Simulation summary

ordered Hf₀.₅Zr₀.₅O₂ (space group Pc), complex of C at the O position and Sr at the Hf position (C_{O}–Sr_{Hf}), polar orthorhombic phase, Hf and Zr in alternate (001) planes, charge -2, on the O site with 2 Hf at 2.12 to 2.24 Å and 2 Zr at 2.15 to 2.26 Å
functional: r²SCAN
remark: such values missed their lab check
O 1s EB(defective) − EB(pristine) in the initial-state picture for an atom 3.1 Å from the defect centre: -0.36 eV
initial-state O 1s BE shift vs. pristine bulk (one atom at 3.2 Å from the defect center, lower-valued of 2 distinct environments there): -0.79 eV
initial-state O 1s core-level binding energy shift relative to the pristine crystal for an atom 3.2 Å from the defect center (higher value of 2 inequivalent site types at that distance): -0.52 eV
O 1s EB(defective) − EB(pristine) in the initial-state picture for an atom 3.3 Å from the defect centre: -0.33 eV
O 1s EB(defective) − EB(pristine) in the initial-state picture for an atom 3.7 Å from the defect centre: -0.60 eV

Ge vacancy with added 2 H near the interface of pseudomorphic Si0.5Ge0.5 on Si(001), 3.5 Å into the Si0.5Ge0.5 from interface 1
functional: HSE
remark: one site in one model; a nearby site is lower; a lower state of another sort isn't counted; not checked against measurements
binding energy against dissociation into 2 free H atoms (positive = bound), with charge 0 conserved: 5.85 eV
Eb(2 H), free-atom reference, positive if bound, EF at EV(Si₀.₅Ge₀.₅): 5.85 eV

h-BN (space group P63/mmc), vacancy of B, net spin 1 μB at charge -2 and 0 μB at charge -3, in a metastable form at charge -2
functional: HISS
remark: an unsure charge correction; such values missed their lab check
structural relaxation energy of the q = -2 state from the atomic positions of the q = -3 state: 1.63 eV
structural relaxation energy of the q = -3 state from the atomic positions of the q = -2 state: 0.70 eV

beta-Si₃N₄ (0001) surface, 6.0 NH₂/nm² + 6.0 NH/nm², reaction N-SiH2(NHtBu)* + NH2 → N-SiH2(NH2)* + NHtBu (ligand's substitution by a radical; following N-H* + SiH2(NHtBu)2 → N-SiH2(NHtBu)* + tBuNH2; the grafted Si is bonded to one NH of the surface), 1.50 nm² cell
functional: r2SCAN+rVV10
remark: not checked against measurements; the surface has already gained unpaired spins
adsorption energy before reaction (negative if bound): -0.40 eV

polar orthorhombic (Pca21) HfO2 with Mg on 6.25% of the cation sites and compensating vacancies on 3.12% of the O sites, (001) film at -2% biaxial strain, one quasi-random Hf30Mg2O62 cell, uniform polarization reversal with oxygen crossing the cation planes, through Pbcm
functional: DFT-LDA
remark: not checked against measurements
polarisation switching barrier: 144.7 meV per formula unit
end-point energy difference of the switching path (final minus initial) at fixed dopant arrangement: 18.2 meV per formula unit
spontaneous polarization Ps (half the switched charge along c): 70.2 μC/cm2

wurtzite GaN (space group P63mc), B on Ga's site next to interstitial F, charge 0, spin 1/2, about Cs symmetry, nucleus: Ga with 4 N at 1.92 to 1.95 Å, 1.92 Å from the atom with the most spin
functional: PBEsol on HSE06 geometries
⁶⁹Ga quadrupolar coupling constant CQ: 24.4 MHz
∫(ρ↑ − ρ↓) dV over the atom's Voronoi cell: 0.008 electrons

aqueous equilibrium [Ce(H2O)8]³⁺ + H2NSO3⁻ ⇌ [Ce(H2NSO3)(H2O)8]²⁺, ligand, in any protonation state: sulfamate
functional: r2SCAN-D4/SMD//B3LYP-D4 with 12 explicit outer waters
remark: the same calculation in ωB97M-V/SMD missed its lab check; the method's mean absolute error on like measurements is 2.9 log units; Ce's f orbital was held fixed, which can move it by several kJ/mol
decadic logarithm of the complexation constant at 25 °C: 3.1

amorphous In-Ga-Zn oxide (In:Ga:Zn = 1:3:6), O atom (bonded to 1 In and 3 Zn; 3.69 Å from the defect) at an O vacancy holding two H (charge 0; as two H on metals; the missing O was bonded to 1 Ga and 3 Zn; nearest metals Ga at 1.6 Å, Zn at 2.1 Å, Zn at 2.2 Å, Zn at 2.7 Å and Zn at 3.4 Å)
functional: r²SCAN
remark: such values missed their lab check; a learned potential made the glass
¹⁷O C_Q: -2.85 MHz
asymmetry parameter η of the electric field gradient tensor: 0.09